First-principles data

Within PBE, Ta3Hf3Ti2Si8 (Pmm2) (remark: doubtful: the cell and its end members may not have kept one structure) is found to have a formation energy referenced to the Pmm2 phases of Ta3Ti5Si8 and Ta3Hf5Si8 of 6.969 meV/atom.